Simulation summary

transition-state theory with Eckart tunneling on r2SCAN-D4//ωB97X-D3(BJ) predicts that the gas-phase reaction RuF5 + HBr → RuBrF4 + HF (remark: the same calculation in ωB97M-V missed its lab check on rates; in ωB97M-V at 300 °C it's limited by collisions, so only an upper bound; overstated, as the saddle lies below the reactants) has a log10 k at 100 °C (high-pressure limit, k in cm³ molecule⁻¹ s⁻¹) of -9.5, a log10 k at 200 °C (high-pressure limit, k in cm³ molecule⁻¹ s⁻¹) of -9.5, a log10 k at 300 °C (high-pressure limit, k in cm³ molecule⁻¹ s⁻¹) of -9.4 and a log10 k at 400 °C (high-pressure limit, k in cm³ molecule⁻¹ s⁻¹) of -9.4.
LAK on r2SCAN geometries gives an O atom (bonded to 3 In; 3.66 Å from the defect) at interstitial H (charge +1; as a hydroxyl; nearest metals In at 2.5 Å, In at 2.6 Å, In at 2.7 Å, In at 2.7 Å and Ga at 3.2 Å) in amorphous indium-gallium oxide (2:1 In:Ga) (remark: such values missed their lab check; a learned potential made the glass) a ¹⁷O NMR quadrupolar coupling parameter C_Q of 4.85 MHz.
r2SCAN on HSE06 geometries gives a Bi atom occupying a Si lattice site in beta-Si3N4 (charge 0, spin 1/2, about Cs symmetry, nucleus: Si with 4 N at 1.69 to 1.76 Å, 1.69 Å from the atom with the most spin, mean of 2 alike) (remark: this charge is never the stable one) a spin-up minus spin-down electron count in the atom's Voronoi cell of 0.003 electrons.
r2SCAN+rVV10 on rev-vdW-DF2 geometries gives an ordered monolayer of the carboxylic acid C7H6O2 (R-COOH → RCOO* + ½ H2, R = phenyl) on adsorbate-free Rh(111) surface (surface density 4.6 molecules per nm², 2 in each cell) (remark: not checked against measurements) a monolayer formation energy per molecule from the uncoated substrate and the vapor (negative values favorable) of -1.40 eV and a surface work function prior to functionalisation of 5.25 eV.
r2SCAN+rVV10 on rev-vdW-DF2 geometries predicts that an ordered monolayer of the thiol C7H8S (R-SH → RS* + ½ H2, R = benzyl) on adsorbate-free Pt(111) surface (surface density 5 molecules per nm², 2 in each cell) (remark: not checked against measurements) has a monolayer formation energy per molecule from the uncoated substrate and the vapor (negative values favorable) of -2.03 eV and a surface work function prior to functionalisation of 5.83 eV.
r2SCAN meta-GGA gives a Ga atom occupying a Si lattice site in NiSi in Pnma (isostructural with MnP, 96 atomic sites per supercell) (remark: so small an offset may be numerical) an off-center displacement of Ga of 0.06 Å.
LAK on r2SCAN geometries gives an O atom (bonded to 1 Ga and 3 Zn; 3.55 Å from the defect) at interstitial H (charge -1; as a hydroxyl; nearest metals Zn at 2.5 Å, Ga at 2.5 Å, Zn at 2.6 Å, Ga at 2.7 Å and Zn at 2.8 Å) in amorphous gallium-zinc oxide (1:2 Ga:Zn) (remark: such values missed their lab check; a learned potential made the glass; it may ionize in a larger cell; metals trap two of the electrons, and in HSE06 such forms are almost never as stable as charge +1) a ¹⁷O NMR quadrupolar coupling parameter C_Q of -1.70 MHz.
HSE06 hybrid DFT gives a Si atom (bonded to 1 H at 1.45 Å and 3 O at 1.63 to 1.64 Å; bonded to the added H; 0.2 Å into the amorphous SiO2 from the interface) at interstitial H (charge -1; 0.4 Å into the amorphous SiO2 from the interface) in a stack of amorphous SiO2 with an amorphous HfO2 overlayer (remark: one small model of the interface; includes a wider rearrangement of the stack) a ground-state IAO charge of Si of 1.50 e.
rev-vdW-DF2 predicts that MoCl4 on NH-precovered Mo(110) (10.7 NH/nm²) (1.12 nm² surface supercell) (remark: this method missed its lab check on clean surfaces; an adsorbed state may be short-lived; it may split as it lands) has a weakening of adsorption relative to the clean surface (positive if weaker) of 2.62 eV.
rev-vdW-DF2 predicts that the CHCHC(C)CHCH* → CHCHCCHCH* + C* step on the Si-terminated (210) surface of HfSi (axes b < c < a) (remark: the surface itself rearranges) has a breaking C–C bond length in the transition state of 1.84 Å, a magnitude of the imaginary frequency at the transition state in the rigid-slab approximation of 339 cm⁻¹, a total net Bader charge of the adsorbed species in the TS geometry of -4.06 e and a ZPE correction to E_a,fwd of -0.04 eV.
PBEsol on r2SCAN geometries gives Zn on Ru's site in amorphous Ru50Ti50 (mean over sites) (remark: not checked against measurements; a learned potential made the glass) an energy of substitution with Zn and Ru chemical potentials taken from the bulk elements of 0.14 eV.
r2SCAN meta-GGA gives an O atom (neighbours Ga at 1.86 Å (which has 4 O), Ga at 1.86 Å (4 O), Ga at 1.97 Å (4 O); 2.4 Å from the defect) at an O vacancy (charge 0; the missing O was bonded to 3 Ga; nearest metals Ga at 1.4 Å, Ga at 1.6 Å, Ga at 2.0 Å, Ga at 2.8 Å and Zn at 3.1 Å) in amorphous gallium-zinc oxide (5:1 Ga:Zn) (remark: not checked against measurements; a learned potential made the glass; with the core hole its sign may differ) an O 1s binding energy shift in the initial-state approximation, relative to the O mean in the pristine film of 0.34 eV and a change in the atom's initial-state O 1s binding energy on introducing the defect of 0.43 eV.